| Formula | Space group | System | Method | Remark | Result |
|---|---|---|---|---|---|
| ferroelectric LN | - | B_Li center | r2SCAN | - | unpaired electrons (charge +2) 0.0; unpaired electrons (charge +1) 1 |
| ZrO2 | P42/nmc | Mn on Zr's site | r2SCAN | - | unpaired electrons (charge +3) 0.0; unpaired electrons (charge +2) 1; unpaired electrons (charge +1) 2; unpaired electrons (charge 0) 3; unpaired electrons (charge -1) 4; unpaired electrons (charge -2) 5 |
| rutile titania | P4₂/mnm, #136 | N_O center | r2SCAN | - | unpaired electrons (charge +5) 0.0; unpaired electrons (charge +4) 1; unpaired electrons (charge +3) 0.0; unpaired electrons (charge -1) 0.0 |
| rutile stannic oxide | P4₂/mnm, #136 | Moᵢ center | r2SCAN | the spin is unsure; a lower state may be missing | unpaired electrons (charge +3) 3; unpaired electrons (charge +2) 2; local moment on the Mo atom (charge +3, in its PAW sphere) 2.44 μB; local moment on the Mo atom (charge +2, in its PAW sphere) 1.86 μB |
| wurtzite cadmium selenide | P6₃mc, #186 | Tiᵢ center | r2SCAN+rVV10 | the spin is unsure; a lower state may be missing | unpaired electrons (charge +3) 1; unpaired electrons (charge +2) 2; local moment on the Ti atom (charge +3, in its PAW sphere) 0.97 μB; local moment on the Ti atom (charge +2, in its PAW sphere) 1.63 μB |
| low quartz (silicon dioxide) | - | P_O center | r2SCAN | a lower state may be missing | unpaired electrons (charge +5) 0.0 |
| arsenic selenide | C2/m, #12 | Nᵢ center | r2SCAN+rVV10 | a lower state may be missing; the spin is unsure | unpaired electrons (charge +3) 0.0; unpaired electrons (charge +1) 0.0; unpaired electrons (charge 0) 1; unpaired electrons (charge -1) 0.0 |
| 2H-molybdenum diselenide | - | Ruᵢ center | r2SCAN+rVV10 | the spin is unsure; a lower state may be missing | unpaired electrons (charge +2) 0.0; unpaired electrons (charge -1) 1; unpaired electrons (charge -2) 0.0; local moment on the Ru atom (charge -1, in its PAW sphere) 0.41 μB |